DFT results

According to r²SCAN on HSE06 geometries, a H interstitial neighboring a single vacancy (H(i)–V(Ge)) in diamond-cubic germanium (at the measured lattice, charge -2, spin 1/2, about Cs symmetry, nucleus: Ge with 4 Ge at 2.46 to 2.54 Å, 2.54 Å from the atom with the most spin, mean of 2 alike) (remark: probably depends on the cell's size; sensitive to the k-mesh; the isotropic part lacks core polarization) has an a_iso(⁷³Ge) of -25.8 MHz and an anisotropic ⁷³Ge hyperfine coupling constant b (A∥ = a + 2b) of -3.29 MHz.